Computed values

Compound & Space group & System & Theory & Remark & Result \\
\hline
N on O's site in amorphous InGaZnO4 of low density (5.53 g/cm³) & - & at an O site originally bonded to Ga at 1.81 Å, Ga at 1.90 Å, In at 2.14 Å & HSE & a learned potential made the glass; not checked against measurements, and a related check on crystals missed; one site in one model & transition level above valence band (+1/-1) 1.58 eV \\
2H-molybdenum(IV) sulfide & P6$_3$/mmc & substitutional In impurity at the Mo site & DD-RSH-CAM & a lower state may be missing; this method missed its lab check & transition level above valence band (0/-1) 0.43 eV; transition level below conduction band (0/-1) 1.03 eV; transition level above valence band (-1/-2) 1.01 eV; transition level below conduction band (-1/-2) 0.45 eV \\
hexagonal La2O3 & P-3m1 & Mn on La's site, in its lowest form at each charge & HSE & not checked against measurements & transition level above valence band (0/-1) 2.28 eV; pressure coefficient of the transition level's height above the valence band (0/-1) 17 meV/GPa; pressure coefficient of the transition level's depth below the conduction band (0/-1) -12 meV/GPa \\
C substituting for Se in an isolated 2H-WSe$_2$ monolayer biaxially compressed by 2% & - & - & dielectric-dependent range-separated hybrid r²SCAN & such values missed their lab check & transition level above valence band (0/-1) 1.43 eV; transition level below conduction band (0/-1) 1.24 eV; transition level relative to the vacuum level (0/-1) -4.27 eV; transition level above valence band (-1/-2) 2.67 eV; transition level below conduction band (-1/-2) 0.00 eV; transition level relative to the vacuum level (-1/-2) -3.03 eV \\
monoclinic hafnium dioxide & - & Cu interstitial defect & G0W0@r²SCAN + r²SCAN relaxation energies & a lower state may be missing; less sure for a partly filled d or f shell; the host's gap may be too narrow; not converged with the cell's size; not checked against measurements & transition level above valence band (+3/+2) 0.84 eV; transition level above valence band (+2/+1) 2.46 eV; transition level above valence band (+1/-1) 5.03 eV \\
isolated K adatom on an unsupported InSe monolayer & - & - & HSE & depends on the cell's size; the carrier is lower when delocalised; such values missed their lab check & transition level above valence band (0/-1) 2.90 eV; transition level below conduction band (0/-1) -0.63 eV; transition level relative to the vacuum level (0/-1) -3.54 eV \\
interstitial O in amorphous In-Ga oxide (In:Ga = 1:2) & - & at a site where it rests at charge 0 as a peroxide ion, with O bonded to Ga at 1.95 Å, In at 2.25 Å, and O bonded to Ga at 1.97 Å, In at 2.30 Å & HSE & a learned potential made the glass; not checked against measurements, and a related check on crystals missed; one site in one model; includes a lasting rearrangement of the glass & transition level above valence band (0/-2) 1.55 eV \\
zinc-blende GeSi & - & substitutional Ni impurity at the Ge site & G0W0@r²SCAN + r²SCAN relaxation energies & less sure for a partly filled d or f shell; not converged with the cell's size; not checked against measurements & transition level above valence band (0/-1) 0.56 eV \\
interstitial oxygen in amorphous indium gallium zinc oxide (In:Ga:Zn = 3:1:1) & - & site where it relaxes to a peroxide ion in the 0 charge state, with one O coordinated to In at 2.19 and 2.25 Å and the other to Zn at 2.05 Å and In at 2.23 Å & HSE & a learned potential made the glass; not checked against measurements, and a related check on crystals missed; one site in one model; includes a lasting rearrangement of the glass & transition level above valence band (0/-2) 1.57 eV \\
substitutional defect N_Si in an unsupported WSi$_2$N$_4$ sheet one monolayer thick & - & - & r²SCAN+rVV10 + spin-orbit coupling & an unsure charge correction; such values missed their lab check & transition level above valence band (-1/-2) 1.74 eV; transition level below conduction band (-1/-2) 0.48 eV; transition level relative to the vacuum level (-1/-2) -3.47 eV \\
Sb on Mo's site in free-standing monolayer 2H-MoTe2 & - & - & dielectric-dependent range-separated hybrid r²SCAN & such values missed their lab check & transition level above valence band (0/-1) 1.10 eV; transition level below conduction band (0/-1) 0.80 eV; transition level relative to the vacuum level (0/-1) -4.30 eV \\
beta-trisilicon tetranitride & - & substitutional Pd impurity at the Si site, most stable geometry for each charge state & HSE & the spin is unsure; not checked against measurements & transition level above valence band (0/-1) 1.46 eV; pressure coefficient of the transition level's height above the valence band (0/-1) 25 meV/GPa; pressure coefficient of the transition level's depth below the conduction band (0/-1) -12 meV/GPa \\